Simulation summary

We ran PET-MAD-S 1.6 (machine-learned potential) on Ta₃NbRu₁₂ [Im-3m, No. 229] and found that its polycrystalline shear wave velocity is 2.538 km/s and its Debye temperature derived from elastic moduli is 347.6 K.
When ZrTi₄Co [P4/mmm, No. 123] is calculated with PBEsol, the polycrystalline shear wave velocity is 2.861 km/s and the Debye temperature derived from elastic moduli is 378.0 K.
When Cu₃ScIn₂O₆ [C2/m, No. 12] is calculated with PBEsol, the polycrystalline shear wave velocity is 2.544 km/s and the Debye temperature derived from elastic moduli is 360.4 K.
We ran PBEsol on BaMgO2 [Pnma] and found that its polycrystalline shear wave velocity is 2.814 km/s and its Debye temperature derived from elastic moduli is 376.1 K.
When Cd2SnPbP4 [I-4] is calculated with PET-MAD-S 1.6 (machine-learned potential), the polycrystalline shear wave velocity is 2.162 km/s and the Debye temperature derived from elastic moduli is 242.5 K.
We ran MACE-MPA-0 (machine-learned potential) on Fe₃CoPtNi₅ [Pm, No. 6] and found that its polycrystalline shear wave velocity is 3.008 km/s and its Debye temperature derived from elastic moduli is 439.0 K.
When Nb₃VCr₂Co₂ [I4mm, No. 107] is calculated with PET-OMat-S (machine-learned potential), the polycrystalline shear wave velocity is 2.619 km/s and the Debye temperature derived from elastic moduli is 363.9 K.
When C16N8H48Br3Cl [P1] is calculated with PBEsol, the polycrystalline shear wave velocity is 1.809 km/s and the Debye temperature derived from elastic moduli is 288.9 K.
When YLu₃W₄N₁₂ [C2, No. 5] is calculated with SevenNet-l3i5 (machine-learned potential), the polycrystalline shear wave velocity is 2.168 km/s and the Debye temperature derived from elastic moduli is 290.7 K.
We ran PET-OMat-S (machine-learned potential) on AlGaTe₅ [I-4, No. 82] and found that its polycrystalline shear wave velocity is 1.796 km/s and its Debye temperature derived from elastic moduli is 180.1 K.
When Ru₂Co₃Ni₅Ag₆ [P1, No. 1] is calculated with PET-OMat-S (machine-learned potential), the polycrystalline shear wave velocity is 2.232 km/s and the Debye temperature derived from elastic moduli is 310.9 K.
When GaAl₃As₂Sb₂ [Cm, No. 8] is calculated with LDA, the polycrystalline shear wave velocity is 2.882 km/s and the Debye temperature derived from elastic moduli is 325.2 K.